Computed values

DFT-HSE06 predicts that cubic O7 Ti1 V2 (space group Pa-3) has a net magnetization of 0.00 Bohr magnetons per atom.
rev-vdW-DF2 predicts that ZrSiTe (space group P4/nmm) has a net magnetization of 0.00 Bohr magnetons per atom.
DFT-r2SCAN gives tetragonal Be2 Ge1 N4 Si1 (space group I-4) a heat of formation of -1.07 eV/atom.
r2SCAN+rVV10 gives tetragonal N5 Zr8 (space group P-4m2) a crystallographic density Dx of 6.87 g/cm³, an energy above the convex hull of competing phases of 32 meV/atom, a cohesive energy Ec of 7.11 eV/atom and a DOS(EF) of 0.44 per eV per atom.
the study of adsorption in HSE06+D4 (starting from r2SCAN+rVV10's structures) gives the (010) surface of monoclinic Hg1 Rb4 Se3 (space group Cc) a ΔE_ads of H (HSE06-D4) of 0.50 eV.
r2SCAN+rVV10 gives Cs2SnTe4 (space group Pnma) a net magnetization of 0.00 Bohr magnetons per atom.
r2SCAN+rVV10 predicts that triclinic Bi1 N9 (space group P-1) has a splitting between the lowest and next conduction bands at the conduction band minimum of 0.65 eV, a minimum splitting between the top two valence bands near the VBM of 0.38 eV, an effective hole mass mh* along the direction of smallest mass of 0.74 m_0, a hole effective mass in the heaviest direction of 3.26 m_0, a depth of the highest opposite-spin valence state below the valence band maximum of 0.00 eV and a VB1–VB2 splitting at the VBM of 0.50 eV.
r2SCAN+rVV10 gives tetragonal Al3 Nb5 (space group I4/mcm) a crystal elongation from the Wulff construction of 1, a flatness of the equilibrium crystal habit of 1.022, a fraction of the Wulff shape covered by the predominant {hkl} family of 31 %, an average surface energy of the equilibrium crystal shape of 2.54 J/m2, a 5 nm particle formation energy of 0.026 eV/atom and a particle sphericity from the Wulff construction of 0.98.